Simulation summary

triclinic PuS<sub>2</sub>O<sub>9</sub> (P-1, #2)
functional: r2SCAN shifted to the HSE06 gap
long-wavelength refractive index: 1.74
ε<sub>inf</sub>: 3.02
n at 589 nm: 1.77
optical birefringence (λ → ∞): 0.149
589 nm birefringence: 0.138
ν<sub>d</sub>: 23

AgPdF3 (P21/m)
functional: r2SCAN shifted to the HSE06 gap
long-wavelength refractive index: 2.00
ε<sub>inf</sub>: 4.01
n at 589 nm: 2.11
optical birefringence (λ → ∞): 0.172
589 nm birefringence: 0.221
absorption threshold for vertical transitions at α = 1 μm⁻¹: 2.74 eV

orthorhombic GaAlP<sub>2</sub>S<sub>8</sub> (P222, #16)
functional: r2SCAN+rVV10 shifted to the HSE06 gap
long-wavelength refractive index: 2.09
ε<sub>inf</sub>: 4.37
n at 589 nm: 2.16
optical birefringence (λ → ∞): 0.128
589 nm birefringence: 0.139
ν<sub>d</sub>: 23

triclinic C<sub>23</sub>H<sub>27</sub>N<sub>3</sub>O<sub>3</sub>S (P1, #1)
functional: r2SCAN+rVV10 shifted to the HSE06 gap
long-wavelength refractive index: 2.02
ε<sub>inf</sub>: 4.09
optical birefringence (λ → ∞): 0.893
589 nm birefringence: 3.823
absorption threshold for vertical transitions at α = 1 μm⁻¹: 2.06 eV
computed absorption onset energy minus bandgap: 0.01 eV

monoclinic KDyGe<sub>2</sub>O<sub>6</sub> (C2/c, #15)
functional: r2SCAN shifted to the HSE06 gap
long-wavelength refractive index: 1.72
ε<sub>inf</sub>: 2.97
n at 589 nm: 1.74
optical birefringence (λ → ∞): 0.038
589 nm birefringence: 0.039
ν<sub>d</sub>: 52

Rb3AgMn2Br8 (P-3m1)
functional: r2SCAN+U+rVV10 shifted to the HSE06 gap
long-wavelength refractive index: 1.76
ε<sub>inf</sub>: 3.10
n at 589 nm: 1.80
optical birefringence (λ → ∞): 0.039
589 nm birefringence: 0.041
ν<sub>d</sub>: 27

monoclinic MgNbO<sub>3</sub>F (C2/m, #12)
functional: r2SCAN shifted to the HSE06 gap
long-wavelength refractive index: 1.81
ε<sub>inf</sub>: 3.29
n at 589 nm: 1.84
optical birefringence (λ → ∞): 0.142
589 nm birefringence: 0.153
ν<sub>d</sub>: 39

trigonal RbCaRuCl<sub>6</sub> (P312, #149)
functional: r2SCAN+rVV10 shifted to the HSE06 gap
long-wavelength refractive index: 1.73
ε<sub>inf</sub>: 2.99
n at 589 nm: 1.78
optical birefringence (λ → ∞): 0.028
589 nm birefringence: 0.062
absorption threshold for vertical transitions at α = 1 μm⁻¹: 2.27 eV

monoclinic MnGe<sub>2</sub>O<sub>6</sub> (C2/c, #15)
functional: r2SCAN+U shifted to the HSE06 gap
long-wavelength refractive index: 2.03
ε<sub>inf</sub>: 4.11
n at 589 nm: 2.11
optical birefringence (λ → ∞): 0.038
589 nm birefringence: 0.040
ν<sub>d</sub>: 15

monoclinic CsWOBr<sub>4</sub> (C2, #5)
functional: r2SCAN+U+rVV10 shifted to the HSE06 gap
long-wavelength refractive index: 2.12
ε<sub>inf</sub>: 4.48
n at 589 nm: 2.30
optical birefringence (λ → ∞): 0.132
589 nm birefringence: 0.207
absorption threshold for vertical transitions at α = 1 μm⁻¹: 2.41 eV

C11H14ClNO2 (P21)
functional: r2SCAN+rVV10 shifted to the HSE06 gap
long-wavelength refractive index: 1.70
ε<sub>inf</sub>: 2.89
n at 589 nm: 1.73
optical birefringence (λ → ∞): 0.169
589 nm birefringence: 0.187
ν<sub>d</sub>: 31

monoclinic CuPSe<sub>4</sub> (C2/c, #15)
functional: r2SCAN+rVV10 shifted to the HSE06 gap
long-wavelength refractive index: 3.00
ε<sub>inf</sub>: 8.98
n at 589 nm: 3.41
optical birefringence (λ → ∞): 0.711
589 nm birefringence: 1.470
absorption threshold for vertical transitions at α = 1 μm⁻¹: 1.40 eV

monoclinic K<sub>2</sub>Cu<sub>2</sub>PdCl<sub>6</sub> (C2/m, #12)
functional: r2SCAN+rVV10 shifted to the HSE06 gap
long-wavelength refractive index: 2.06
ε<sub>inf</sub>: 4.26
n at 589 nm: 2.97
optical birefringence (λ → ∞): 0.488
589 nm birefringence: 1.980
absorption threshold for vertical transitions at α = 1 μm⁻¹: 1.94 eV

orthorhombic Na<sub>3</sub>H<sub>2</sub>I (Immm, #71)
functional: r2SCAN shifted to the HSE06 gap
long-wavelength refractive index: 1.76
ε<sub>inf</sub>: 3.10
n at 589 nm: 1.81
optical birefringence (λ → ∞): 0.009
589 nm birefringence: 0.010
ν<sub>d</sub>: 22

NaBa2NpO6 (Fm-3m)
functional: r2SCAN shifted to the HSE06 gap
long-wavelength refractive index: 1.99
ε<sub>inf</sub>: 3.95
n at 589 nm: 2.04
ν<sub>d</sub>: 26
absorption threshold for vertical transitions at α = 1 μm⁻¹: 3.85 eV
computed absorption onset energy minus bandgap: 0.71 eV

triclinic C<sub>12</sub>H<sub>13</sub>N<sub>3</sub>O<sub>4</sub>S (P-1, #2)
functional: r2SCAN+rVV10 shifted to the HSE06 gap
long-wavelength refractive index: 1.81
ε<sub>inf</sub>: 3.29
n at 589 nm: 1.93
optical birefringence (λ → ∞): 0.187
589 nm birefringence: 0.324
absorption threshold for vertical transitions at α = 1 μm⁻¹: 2.16 eV

monoclinic NaPaF<sub>5</sub> (C2/c, #15)
functional: r2SCAN shifted to the HSE06 gap
long-wavelength refractive index: 1.43
ε<sub>inf</sub>: 2.04
n at 589 nm: 1.44
optical birefringence (λ → ∞): 0.020
589 nm birefringence: 0.021
ν<sub>d</sub>: 68

triclinic C<sub>12</sub>H<sub>16</sub>N<sub>2</sub>NiO<sub>8</sub> (P-1, #2)
functional: r2SCAN+rVV10 shifted to the HSE06 gap
long-wavelength refractive index: 1.73
ε<sub>inf</sub>: 2.98
n at 589 nm: 1.76
optical birefringence (λ → ∞): 0.328
589 nm birefringence: 0.362
ν<sub>d</sub>: 31

trigonal KFeInH<sub>6</sub> (P312, #149)
functional: r2SCAN shifted to the HSE06 gap
long-wavelength refractive index: 1.96
ε<sub>inf</sub>: 3.84
n at 589 nm: 2.03
optical birefringence (λ → ∞): 0.247
589 nm birefringence: 0.297
ν<sub>d</sub>: 18

orthorhombic CaTm<sub>2</sub>S<sub>4</sub> (Pnma, #62)
functional: r2SCAN shifted to the HSE06 gap
long-wavelength refractive index: 2.35
ε<sub>inf</sub>: 5.54
n at 589 nm: 2.48
optical birefringence (λ → ∞): 0.077
589 nm birefringence: 0.097
absorption threshold for vertical transitions at α = 1 μm⁻¹: 3.27 eV

orthorhombic Ho<sub>2</sub>SiO<sub>4</sub>S (Pbcm, #57)
functional: r2SCAN shifted to the HSE06 gap
long-wavelength refractive index: 2.05
ε<sub>inf</sub>: 4.21
n at 589 nm: 2.11
optical birefringence (λ → ∞): 0.006
589 nm birefringence: 0.015
ν<sub>d</sub>: 26

RbGaSbH (P3m1)
functional: r2SCAN+rVV10 shifted to the HSE06 gap
long-wavelength refractive index: 2.79
ε<sub>inf</sub>: 7.80
n at 589 nm: 3.04
optical birefringence (λ → ∞): 0.717
589 nm birefringence: 0.828
absorption threshold for vertical transitions at α = 1 μm⁻¹: 1.46 eV

triclinic Na<sub>2</sub>TlMnCl<sub>8</sub> (P-1, #2)
functional: r2SCAN+U+rVV10 shifted to the HSE06 gap
long-wavelength refractive index: 1.88
ε<sub>inf</sub>: 3.55
n at 589 nm: 2.00
optical birefringence (λ → ∞): 0.211
589 nm birefringence: 0.288
absorption threshold for vertical transitions at α = 1 μm⁻¹: 2.35 eV

monoclinic C<sub>4</sub>H<sub>4</sub>CoN<sub>2</sub>O<sub>6</sub>V<sub>2</sub> (C2/c, #15)
functional: r2SCAN+rVV10 shifted to the HSE06 gap
long-wavelength refractive index: 2.05
ε<sub>inf</sub>: 4.18
n at 589 nm: 2.14
optical birefringence (λ → ∞): 0.290
589 nm birefringence: 0.334
ν<sub>d</sub>: 13